Computed values

Calculations on monoclinic KPdCmO3 (C2/m, no. 12) with r²SCAN yield a me* of 0.55 mₑ. Calculations on rhombohedral Zn6Pu2Pa (R-3m, no. 166) with r²SCAN yield an interband imaginary permittivity ε″ at 0.5 eV of 57, an interband imaginary permittivity ε″ at 0.75 eV of 45, an interband imaginary permittivity ε″ at 1 eV of 43, an interband imaginary permittivity ε″ at 1.25 eV of 39, an interband imaginary permittivity ε″ at 1.5 eV of 39 and an interband imaginary permittivity ε″ at 2 eV of 31. With r²SCAN shifted to the HSE06 gap, we obtain for monoclinic PuCa5N4 (C2/m, no. 12) a refractive index n (λ → ∞) of 2.93, a high-frequency relative permittivity of 8.56, a 589 nm refractive index of 2.61, a zero-frequency electronic birefringence Δn(0) of 0.473, a Δn at 589 nm of 0.678 and a direct absorption onset at α = 1 μm⁻¹ of 1.03 eV. With r²SCAN, we obtain for ThPdBeSi2 (I-4m2) an enthalpy of formation of -0.70 eV/atom. Calculations on monoclinic Ge2OBr2 (C2/m, no. 12) with r²SCAN+rVV10 yield an enthalpy of formation of -0.80 eV/atom. With r²SCAN+U, we obtain for SrCoNbO5 (C2/c) a me* (18° from [100]) of 7.2 mₑ and an electron effective mass me* at 18° from the (001) normal of 9.9 mₑ. With HSE06, we obtain for AgSiBO4 (I-4) a calculated lowest direct bandgap of 4.98 eV and a bandgap calculated with spin–orbit coupling (SOC) of 4.38 eV. Calculations on tetragonal InPd4Hf3 (P4/mmm, no. 123) with r²SCAN yield a per-atom electron population of the occupied Hf(5d) states of 2.8, a centroid of the occupied Hf 5d PDOS (EF = 0) of -2.92 eV, a per-atom electron population of the occupied Pd(4d) states of 9.2, a centroid of the occupied Pd 4d PDOS (EF = 0) of -3.93 eV, a per-atom electron population of the occupied In(5s) states of 1.1 and a centroid of the occupied In 5s PDOS (EF = 0) of -6.46 eV. Calculations on tetragonal PdRb2I2Cl4 (I4/mmm, no. 139) with r²SCAN+rVV10 yield a per-atom electron population of the occupied Rb(4p) states of 6.0, an occupied Rb 4p band centre relative to the VBM of -9.90 eV, a per-atom electron population of the occupied Pd(4d) states of 8.6, an occupied Pd 4d band centre relative to the VBM of -2.74 eV, a per-atom electron population of the occupied I(5p) states of 5.1 and an occupied I 5p band centre relative to the VBM of -1.66 eV. Calculations on tetragonal AlCo4Y2Ge3 (P-4m2, no. 115) with r²SCAN yield an electric field gradient Vzz at Y of 3.13 ×10²¹ V/m², an Y quadrupolar asymmetry parameter ηQ of 0.73, an electric field gradient Vzz at Al of -2.00 ×10²¹ V/m², an Al quadrupolar asymmetry parameter ηQ of 0.02, a magnitude of the Al quadrupole coupling constant of 7.08 MHz and a highest pure quadrupole resonance frequency of aluminum of 2.12 MHz. Calculations on orthorhombic Ir2RhFe (Pmm2, no. 25) with r²SCAN yield a first-neighbor distance r(Rh–Ir) of 2.64 Å, a first-neighbor distance r(Fe–Rh) of 2.66 Å and a first-neighbor distance r(Fe–Ir) of 2.67 Å. With r²SCAN, we obtain for monoclinic Al5Zn7 (C2/m, no. 12) an interband imaginary permittivity ε″ at 0.5 eV of 202, an interband imaginary permittivity ε″ at 0.75 eV of 133, an interband imaginary permittivity ε″ at 1 eV of 97, an interband imaginary permittivity ε″ at 1.25 eV of 71, an interband imaginary permittivity ε″ at 1.5 eV of 49 and an interband imaginary permittivity ε″ at 2 eV of 25. With r²SCAN+rVV10, we obtain for monoclinic C3H4CuN3S (P2_1/c, no. 14) a per-atom electron population of the occupied H(1s) states of 0.6, an occupied H 1s band centre relative to the VBM of -7.68 eV, a per-atom electron population of the occupied S(3p) states of 4.5 and an occupied S 3p band centre relative to the VBM of -3.92 eV. Calculations on tetragonal Mg2Ca6Ba (P4/mmm, no. 123) with r²SCAN yield an average Bader charge of Ba of 1.15 e, an average Bader charge of Ca of 0.38 e and an average Bader charge of Mg of -1.70 e. With r²SCAN, we obtain for tetragonal Sn4Pd3MgCa2 (P-4m2, no. 115) a magnitude of the Mg quadrupole coupling constant of 1.18 MHz and a highest pure quadrupole resonance frequency of magnesium of 0.355 MHz. Calculations on orthorhombic ordered BaGa0.5Al1.5 (Pmm2, no. 25) with r²SCAN yield a net spin moment of 0.01 μB/atom. Calculations on monoclinic ordered TlBr0.75Cl0.25 (P2/c, no. 13) with r²SCAN+rVV10 yield an average Bader charge of Tl of 0.68 e, an average Bader charge of Br of -0.67 e and an average Bader charge of Cl of -0.73 e. With r²SCAN+rVV10, we obtain for monoclinic RhSr3Sb3 (C2/m, no. 12) a Sr 4d PDOS at EF (states/eV/Sr atom) of 0.25, a Rh 4d PDOS at EF (states/eV/Rh atom) of 0.81, a Sb 5s PDOS at EF (states/eV/Sb atom) of 0.019 and a Sb 5p PDOS at EF (states/eV/Sb atom) of 0.42. With r²SCAN, we obtain for orthorhombic Rh5Ti3 (Pbam, no. 55) a reflectance trough wavelength of 560 nm and a reflectance R(λ_dip) of 56 %. With r²SCAN, we obtain for rhombohedral LiO8 (R-3m, no. 166) a bulk modulus K of 19 GPa. With r²SCAN, we obtain for orthorhombic Al3Ag2IrZr2Hf (Amm2, no. 38) an enthalpy of formation of -0.52 eV/atom. Calculations on triclinic CdK3F6 (P-1, no. 2) with r²SCAN yield an enthalpy of formation of -2.53 eV/atom. With r²SCAN+rVV10, we obtain for tetragonal Cd4TeSeS2 (I-42m, no. 121) an electric field gradient Vzz at Cd of 1.58 ×10²¹ V/m², a Cd quadrupolar asymmetry parameter ηQ of 0.81, an electric field gradient Vzz at Te of 4.70 ×10²¹ V/m², a Te quadrupolar asymmetry parameter ηQ of 0.00, an electric field gradient Vzz at Se of 7.36 ×10²¹ V/m² and a Se quadrupolar asymmetry parameter ηQ of 0.00. Calculations on cubic PtEuSi (P2_13, no. 198) with r²SCAN yield a magnitude of ms(Eu) with SOC of 6.75 μB and a total spin magnetization with SOC of 6.91 μB per formula unit.